DFT results

## monoclinic ZrO₂ (P2₁/c), interstitial nitrogen, charge +2, spin 1/2, about C1 symmetry, nucleus: Zr with 7 O at 2.03 to 2.28 Å, 2.96 Å from the atom with the most spin
PBEsol on HSE06 geometries results
⁹¹Zr quadrupole coupling constant C_Q: -27.3 MHz
site spin magnetisation (Voronoi-cell integration): 0.011 electrons

## HfZrO₄ (Pc), vacant oxygen site adjacent to fluorine on the oxygen site, polar orthorhombic phase, Hf and Zr in alternate (001) planes, charge 0, spin 1/2, on the O site with 2 Hf and 1 Zr at a mean 2.11 Å and the O site with 2 Hf and 2 Zr at a mean 2.19 Å, about C1 symmetry, nucleus: Zr with 7 O at 2.03 to 2.30 Å, 3.56 Å from the atom with the most spin
HSE06 hybrid DFT results
remark: not checked against measurements
⁹¹Zr quadrupole coupling constant C_Q: 23.6 MHz
electric field gradient asymmetry parameter: 0.51